Compound & Symmetry & Functional & Result \\
\hline
BaYF5 & #11 & r2SCAN & electrons per atom (filled shells, Ba 5p) 5.9; band centre from the valence band top (filled shells, Ba 5p) -8.35 eV; electrons per atom (filled shells, Y 4d) 1.0; band centre from the valence band top (filled shells, Y 4d) -2.11 eV; electrons per atom (filled shells, F 2p) 5.7; band centre from the valence band top (filled shells, F 2p) -1.34 eV \\
Y6Ag5Bi & #71 & r2SCAN & width of hyperbolic range 0.00 eV; mean interband ε2 from 800 to 2500 nm 29 \\
SrNpIrO6 & P-31c & r2SCAN shifted to the HSE06 gap & refractive index at 589 nm (across c) 2.93; refractive index at 589 nm (along c) 2.10 \\
CsEuBr3 & #62 & r2SCAN+rVV10 & bulk modulus 20 GPa \\